Task: estimate the HSE06 result for orthorhombic Ag3CsPr2Te5 (Cmcm) (remark: 4f levels left out).
Answer: computed smallest valence-to-conduction band separation at the same k-point 1.74 eV

Task: estimate the r²SCAN result for the orthorhombic B2CoTa (210) surface (Pnma) (no spin).
Answer: electron work function 4.8 eV